Computed values

Compound  Space group  Case  Functional  Remark  Result
ordered Sn$_{0.5}$Si$_{0.5}$O$_2$  Cmmm  (010) slab, 12.9 Å film  PBE  doubtful: it includes the strain energy of another functional's geometry  surface energy 1.07 J/m²
PtNiCu$_6$  P4/mmm  Fe dopant on a Pt site (Fe$_{Pt}$), 1 in 4  PBEsol  -  substitution energy 1.34 eV
TiNbGe$_4$  Amm2  neutral vacancy on the Nb sublattice (V$_{Nb}$), 30-atom cell, from the pure elements  r²SCAN+D3(BJ)  doubtful: it includes the strain energy of another functional's geometry  formation energy 1.13 eV
Zn$_6$Se$_3$TeS$_2$  P2  N dopant on a Se site (N$_{Se}$) (site 1 of 2), 1 in 6  r2SCAN  -  lattice constant a 6.843 Å; lattice constant b 3.798 Å; lattice constant c 8.955 Å; mean distance from the doped site to its 4 nearest neighbours 1.984 Å; change in volume per atom -5.295 %